Calculated properties

## MgGeN2 (R-3m)
PBE+D3+SOC results
harmonic average of the effective mass of holes over crystal directions: 0.669 m0

## TlIn intermetallic (#74)
DFT (LDA) results
computed band gap: 0.0 eV
measured: TlIn (phase not stated): band gap = 0 eV (a metal, no gap)

## PdNiGeSi (#31)
PET-OMat-S (machine-learned potential) results
heat of formation: -0.4 eV/atom

## zirconium titanium niobium silicide (ZrTi$_2$NbSi$_8$) (#25)
rSCAN results
heat of formation: -0.5 eV/atom

## Ba2ScTaO6 (P4/mmm), -2.4% biaxial strain in the (001) plane
DFT (r2SCAN) results
remark: doubtful
electron effective mass m*: 0.45 m0

## Bi2Te3 (R-3m)
hybrid DFT (HSE06) results
computed band gap: 0.6 eV
measured: band gap = 0.13 eV (tetradymite-type, 300 K)

## potassium tantalum niobium oxide (K$_2$TaNbO$_6$) (#99), -2% biaxial strain in the (001) plane
DFT-PBE results
remark: doubtful
harmonic average of the effective mass of holes over crystal directions: 1.681 m0

## Rb$_2$Mg$_5$Sn$_3$ intermetallic (#139)
PET-OMAD-S (machine-learned potential) results
remark: without LO-TO splitting
highest phonon wavenumber at q = 0 (without LO–TO splitting): 261 1/cm

## RuPtGa$_2$ intermetallic (#123)
SCAN results
DOS at E$_F$: 0.224 states/eV per atom
mean Fermi velocity ⟨v$_F$⟩: 7.907 10⁵ m/s

## NiIBr, nanosheet, +4% biaxial strain in its plane
HSEsol results
remark: doubtful
E$_{vac}$ − E$_{VBM}$: 6.5 eV

## barium lead zirconium oxide (BaPbZr$_2$O$_6$) (#25), -3.6% uniaxial strain along [100], other dimensions held
DFT (LDA) results
remark: doubtful
harmonic average of the effective mass of holes over crystal directions: 1.401 m0

## GeSi$_2$ (#164), -1.2% uniaxial strain along [1-100]
DFT-PBE results
remark: doubtful: the k-points may have missed a band edge, or a crossing of bands
computed band gap: 0.4 eV